Calculated properties

[WC] PbO₂ in No. 141, +1.5% biaxial strain in the (100) plane: density of states within about 0.2 eV of the Fermi energy = 0.636 states/eV per atom
[DFT-HSE06] Ra2HgSeO6 in Fm-3m (remark: doubtful): calculated band-gap energy = 0.23 eV
[BEEF-vdW] Ga₂AlPAs₂ in No. 119: compression modulus = 66 GPa
[PET-MAD-S 1.6 (machine-learned potential)] KSbO2 in C2/c: mean phonon thermal conductivity κph at a temperature of 300 K = 1.863 W/(m K), average lattice thermal conductivity of the isotopically pure crystal at room temperature = 1.867 W/(m K)